First-principles data

According to r²SCAN, Hf3SiO [Cmcm] has an enthalpy of formation of -1.52 eV atom⁻¹.

According to GGA-PBEsol, CrCuSrS3 [Cmcm] (all spins aligned parallel) has a volume per atom of 17.8 Å³/atom.

According to HSE06, ordered PbSe0.8Te0.2 [P-6m2] has a theoretical lowest direct bandgap of 1.225 eV.

At the r²SCAN level, antiperovskite SnBa3O [Pm-3m] ((110)-plane biaxial strain: +2.4%) shows a theoretical density of 5.364 g/cm3, a mean nearest-neighbour distance of 2.973 angstrom, a shortest center-to-vertex distance in the Sn coordination polyhedron of 3.818 angstrom, a maximum distance from Sn to its first-shell neighbors of 3.959 angstrom and a relative change in the (110) interplanar spacing of -1.234 %.

According to vdW-DF2, Mg2Zn3S2Se3 [Imm2] (+1% biaxial strain in the (010) plane) has a hole effective mass mh* harmonically averaged over directions of 0.444 m_e.

According to GGA-PBEsol, Cr4AgHgSe8 [F-43m] (spins parallel) has a volume per atom of 21.3 Å³/atom.

At the WC level, AuCuCs2Cl6 [I4/mmm] (remark: without LO-TO splitting) shows an ω_max(Γ) of 346 cm⁻¹.

At the r²SCAN level, MgAgCl3 [P-31m] shows a structural energy difference relative to the R-3 form of 14.74 meV/atom.